Q: What does DFT-PBEsol give for Mn₂CoCu₃Ni₂ (space group Fmmm, No. 69)?
A: The energy of formation is 0.05 eV/atom.

Task: estimate the PET-OMat-S (machine-learned potential) result for TaPtSe2Te2 (space group Pm) (remark: doubtful: it includes the strain energy of another functional's geometry).
Answer: energy of formation -0.43 eV/atom

Task: estimate the DFT-PBEsol result for CdSnPAs (space group I2₁2₁2₁, No. 24).
Answer: energy of formation -0.09 eV/atom

Task: estimate the DFT-r2SCAN result for Cs₂Ga₂As₂O (space group C2/m, No. 12).
Answer: energy of formation -0.99 eV/atom

Q: What does PET-OMat-S (machine-learned potential) give for Pt6NiZn2 (space group Fmmm)?
A: The energy of formation is -0.29 eV/atom.

Task: estimate the rVV10 result for a sheet of TiSnSe4 (space group C2/m) (1 layer).
Answer: energy of formation -0.54 eV/atom

Q: What does DFT-HSE06 give for SrAg₅Al₇ (space group Imm2, No. 44)?
A: The energy of formation is -0.16 eV/atom.

Task: estimate the PET-MAD-S 1.6 (machine-learned potential) result for Li₂Ta₃N₅ (space group C2/m, No. 12).
Answer: energy of formation -1.33 eV/atom

Q: What does DFT-r2SCAN give for Cs₂K₂CdP₂ (space group R3̄m, No. 166)?
A: The energy of formation is -0.45 eV/atom.

Task: estimate the DFT (LDA) result for In₂Al₃GaP₄As₂ (space group C2, No. 5) (remark: doubtful: it includes the strain energy of another functional's geometry).
Answer: energy of formation -0.41 eV/atom

Q: What does rev-vdW-DF2 give for Al₃TeSe₃ (space group Pm, No. 6)?
A: The energy of formation is -0.64 eV/atom.

Task: estimate the DFT (LDA) result for Sc₃BiSe₄S₂ (space group P2₁/m, No. 11) (remark: doubtful: it includes the strain energy of another functional's geometry).
Answer: energy of formation -1.43 eV/atom

Task: estimate the DFT-PBEsol result for TiWO₃ (space group C2/m, No. 12).
Answer: energy of formation -2.24 eV/atom

Q: What does DFT-r2SCAN give for YAu4Sn (space group P4/mmm)?
A: The energy of formation is -0.47 eV/atom.

Task: estimate the DFT-PBEsol result for La₂AlSi (space group P2₁/m, No. 11).
Answer: energy of formation -0.58 eV/atom

Q: What does optPBE-vdW give for Co₄Pd (space group R3̄m, No. 166) (remark: doubtful: it includes the strain energy of another functional's geometry)?
A: The energy of formation is 0.10 eV/atom.

Q: What does DFT-HSE06 give for Sc₄FeZn₃ (space group P4/mmm, No. 123) (remark: doubtful: it includes the strain energy of another functional's geometry)?
A: The energy of formation is -0.21 eV/atom.

Q: What does DFT-r2SCAN give for Rh₂PtIn (space group I4/mmm, No. 139)?
A: The energy of formation is -0.25 eV/atom.

Task: estimate the DFT-PBEsol result for CaY2Ag6 (space group P6/mmm).
Answer: energy of formation -0.26 eV/atom

Q: What does DFT-HSE06 give for Hf₂CrSi₂ (space group P4/mbm, No. 127) (remark: doubtful: it includes the strain energy of another functional's geometry)?
A: The energy of formation is -0.50 eV/atom.

Task: estimate the vdW-DF-C09 result for BaPbO2 (space group Pmc21) (remark: doubtful: it includes the strain energy of another functional's geometry).
Answer: energy of formation -2.11 eV/atom

Task: estimate the DFT-HSE06 result for YAgSn (space group P63mc) (remark: doubtful: it includes the strain energy of another functional's geometry).
Answer: energy of formation -0.70 eV/atom

Task: estimate the DFT (LDA) result for Hg2GeSiP4 (space group I-4).
Answer: energy of formation -0.07 eV/atom

Task: estimate the DFT-PBEsol result for Be₄Sn₄P₄BiSb₃ (space group P1, No. 1).
Answer: energy of formation -0.05 eV/atom

Task: estimate the SevenNet-l3i5 (machine-learned potential) result for La₂InGaO₆ (space group C2/m, No. 12).
Answer: energy of formation -2.57 eV/atom

Q: What does BLYP give for Ba3SrZr2S4Te4 (space group Amm2) (remark: doubtful: it includes the strain energy of another functional's geometry)?
A: The energy of formation is -1.90 eV/atom.

Q: What does DFT-HSE06 give for scandium sesquitelluride (space group Fddd, No. 70)?
A: The energy of formation is -1.47 eV/atom.

Task: estimate the DFT-r2SCAN result for MnFe₄Ni₅ (space group P4/m, No. 83).
Answer: energy of formation -0.11 eV/atom

Task: estimate the DFT-PBEsol result for Fe₄GaSn₂Ge (space group I4mm, No. 107).
Answer: energy of formation 0.06 eV/atom

Task: estimate the OFR2 result for TaW2 (space group C2/m) (remark: doubtful: it includes the strain energy of another functional's geometry).
Answer: energy of formation -0.09 eV/atom

Q: What does DFT-HSE06 give for HfAuN (space group R3̄m, No. 166) (remark: doubtful: it includes the strain energy of another functional's geometry)?
A: The energy of formation is -1.10 eV/atom.

Task: estimate the SevenNet-l3i5 (machine-learned potential) result for PtCu4 (space group I4/mmm) (remark: doubtful: it relaxed to a cell whose proportions differ from the given one's by over 8%).
Answer: energy of formation -0.07 eV/atom